Computed values

With PBEsol, we obtain for the band of the Si-O stretch of OH bonded to Si (the lower in wavenumber of 2 such; 3 modes per cell) at the reacting site after the step Ge-O-H* + HfCl4 → Ge-O-HfCl3* + HCl (earlier: GeCl4 binds at O-H and loses Cl as HCl, then H2O replaces the grafted group's Cl with OH, releasing HCl (three times)) on α-cristobalite SiO2(101) with 4.9 single silanols per nm² (1.6 nm² cell) (remark: not checked against measurements; the product may have lower forms) an IR intensity per cell with the field normal to the surface of 220 km/mol.
With rev-vdW-DF2, we obtain for the band of the bend of NH bonded to two Si (one mode per cell) at the reacting site before the step N-HfCl3* + N2H4 → N-HfCl2(NHNH2)* + HCl (earlier: HfCl4 binds at N-H and loses Cl as HCl) on (0001) face of beta-Si3N4 carrying 6.0 NH2 sites and 6.0 NH sites per nm² (1.5 nm² supercell) (remark: not checked against measurements) an IR intensity per cell with the field normal to the surface of 5.4 km/mol.
With rev-vdW-DF2, we obtain for the band of the bend of CH bonded to two C and N (the higher in wavenumber of 2 such; 2 modes per cell) at the reacting site after the step SiH3(NiPr2) → SiH3* + NiPr2* on bare molybdenum (110) substrate (1.1 nm² supercell) (remark: not checked against measurements; the product may have lower forms) an IR intensity per cell with the field normal to the surface of 7.3 km/mol.
Calculations on the band of the C-H stretch of CH3 bonded to three Ru (one mode per cell) at the reacting site before the step Me* + H* → CH4 (earlier: CH4 dissociates at a bond to H) on bare ruthenium (0001) substrate (1.0 nm² supercell) with r2SCAN+rVV10 (remark: not checked against measurements) yield an IR intensity per cell with the field normal to the surface of 0.0 km/mol.
Calculations on the band of the Hf-O stretch of OH bonded to Hf (one mode per cell) at the reacting site before the step O-H* + SiH3(NSi2H6) → O-SiH3* + disilazane on hydroxylated monoclinic HfO2(-111), with 2.3 terminal OH and 2.3 bridging OH per nm² (1.3 nm² cell) with r2SCAN+rVV10 (remark: not checked against measurements; less sure, as it couples to atoms that were held) yield an IR intensity per cell with the field normal to the surface of 26 km/mol.
With r2SCAN+rVV10, we obtain for the band of the O-H stretch of weakly hydrogen-bonded OH bonded to two Al (mixed with the O-H stretch of hydrogen-bonded OH bonded to two Al; one mode per cell) at the reacting site after the step O-H* + SiH2Cl2 → O-SiH2Cl* + HCl on hydroxylated α-Al2O3(0001) surface with 15.3 bridging OH groups per nm² (1.4 nm² supercell) (remark: not checked against measurements; the product may have lower forms) an IR intensity per cell with the field normal to the surface of 120 km/mol.
Calculations on the band of the antisymmetric Si-H stretch of SiH3 bonded to Si (2 modes per cell) at the reacting site after the step SiH3CH3(g) → SiH3* + CH3* (at the two atoms of one dimer (bare Si and bare Si)) on (001) face of silicon (2×1 structure, rest of the surface covered with H) (2.4 nm² supercell) with rev-vdW-DF2 (remark: not checked against measurements; the product may have lower forms) yield an IR intensity per cell with the field normal to the surface of 1.5 km/mol.
Calculations on the band of the bend of OH bonded to two Zr (mixed with the antisymmetric Zr-O stretch of OH bonded to two Zr; the 4th highest in wavenumber of 4 such; one mode per cell) at the reacting site after the step O-H* + HfCl4 → O-HfCl3* + HCl on hydroxylated m-ZrO2(001) with 7.5 bridging OH/nm² (1.1 nm² supercell) with r2SCAN+rVV10 (remark: not checked against measurements; the product may have lower forms; less sure, as it couples to atoms that were held) yield an IR intensity per cell with the field normal to the surface of 3.1 km/mol.